Simulation summary

Task: estimate the r2SCAN result for hexagonal Tm6Co30P19 [P-6].
Answer: mean Bader charge on thulium atoms 1.66 e, mean Bader charge on cobalt atoms 0.10 e and mean Bader charge on phosphorus atoms -0.68 e

Q: What does r2SCAN give for orthorhombic GdSnGe [Cmcm]?
A: The mean Bader charge on gadolinium atoms is 1.47 e, the mean Bader charge on tin atoms is -0.50 e and the mean Bader charge on germanium atoms is -0.98 e.

Q: What does r2SCAN give for tetragonal Ti3Ru2Pd [P4/mmm]?
A: The mean Bader charge on titanium atoms is 1.43 e, the mean Bader charge on ruthenium atoms is -1.49 e and the mean Bader charge on palladium atoms is -1.31 e.

Task: estimate the r2SCAN result for orthorhombic Ti5H6 [Immm].
Answer: mean Bader charge on titanium atoms 0.99 e and mean Bader charge on hydrogen atoms -0.82 e